DFT results

Task: estimate the r2SCAN+U result for tetragonal chromium tin vanadium oxide (CrSnVO6) [P4_2nm].
Answer: Cr 3d orbital occupancy per atom 4.0, occupied Cr 3d band centre relative to the VBM -2.24 eV, Sn 5s orbital occupancy per atom 0.6, occupied Sn 5s band centre relative to the VBM -7.27 eV, Sn 5p orbital occupancy per atom 0.8 and occupied Sn 5p band centre relative to the VBM -4.99 eV

Task: estimate the r2SCAN result for Hf2Ta2AlC3 [P63/mmc].
Answer: average atomic basin volume of hafnium from Bader analysis 10.8 Å3, average atomic basin volume of tantalum from Bader analysis 15.5 Å3, average atomic basin volume of aluminum from Bader analysis 17.2 Å3 and average atomic basin volume of carbon from Bader analysis 12.6 Å3

Q: What does r2SCAN+rVV10 give for monoclinic rubidium silver barium iodide (RbAgBaI4) [P2_1/m]?
A: The V/N is 41.7 Å³/atom.

Task: estimate the r2SCAN result for orthorhombic intermetallic Pd2InSn [Imma].
Answer: reflectivity (450 nm) 57 %, reflectivity (550 nm) 59 %, reflectivity (633 nm) 58 % and reflectivity (650 nm) 58 %

Task: estimate the r2SCAN result for orthorhombic barium zinc germanide (Ba2Zn5Ge) [Cmcm].
Answer: L* value 81, a* coordinate in CIELAB color space 4, CIELAB yellow-blue coordinate b* 9 and chroma C* 9

Q: What does r2SCAN give for monoclinic Al2 B2 Na2 O7 [Cc]?
A: The electron m* (∥ c) is 0.49 m_e, the electron effective mass along [100] is 0.55 m_e and the electron effective mass along b is 0.55 m_e.

Task: estimate the r2SCAN result for hexagonal intermetallic LaCuAu [P-6m2].
Answer: shortest Cu–Au distance 2.60 angstrom and shortest La–Cu distance 3.24 angstrom

Task: estimate the r2SCAN result for tetragonal intermetallic Mg4In3Al [P4/mmm].
Answer: ε″ (interband, 0.5 eV) 120, ε″ (interband, 0.75 eV) 63, ε″ (interband, 1 eV) 22, ε″ (interband, 1.25 eV) 11, ε″ (interband, 1.5 eV) 7.0 and ε″ (interband, 2 eV) 26